DFT results

r2SCAN with a full core hole gives an O atom (of a hydroxyl; neighbours Ga at 1.95 Å (which has 4 O), Ga at 2.24 Å (5 O), In at 2.24 Å (6 O); H at 0.995 Å; 0.99 Å from the defect) at interstitial H (charge +1; as a hydroxyl; nearest metals Ga at 2.4 Å, Ga at 2.5 Å, Ga at 2.6 Å, In at 2.8 Å and Ga at 2.8 Å) in amorphous In-Ga mixed oxide with a molar In-to-Ga ratio of 1:5 (broadening width 1 eV, energies corrected to reproduce the experimental peak in ZnO) (remark: such values missed their lab check; a learned potential made the glass) an O K-edge absorption onset at a cross section of 0.25 Mb of 533.82 eV, an intensity-weighted mean energy of the O K-edge absorption (528–548 eV) of 539.88 eV, a 1st peak energy in O K-XANES (of 3 peaks) of 535.1 eV, an O K-edge XAS peak position (peak 2 of 3) of 537.6 eV and an oxygen K-edge NEXAFS peak position (3rd peak out of 3) of 541.0 eV.